{"formula": "gaseous Ag(OH)", "case": "name: hydroxosilver", "xc": "ωB97M-V without VV10//ωB97X-D3(BJ)", "dipole moment [D]": 4.91}
{"formula": "4H-SiC", "sg": "P63mc", "case": "interstitial C next to interstitial O, 4H polytype, charge +1, spin 1/2, about Cs symmetry, nucleus: O with 1 C at 1.46 Å and 2 Si at 1.67 to 1.74 Å, part of the defect, 2.18 Å from the atom with the most spin", "xc": "PBEsol on HSE06 geometries", "isotropic ¹⁷O hyperfine coupling a [MHz]": 2.36, "axial ¹⁷O hyperfine coupling b (A∥ = a + 2b) [MHz]": -0.26, "quadrupole coupling eQVzz/h of ¹⁷O [MHz]": 6.88, "net spin on the atom (in its Voronoi cell) [electrons]": 0.006}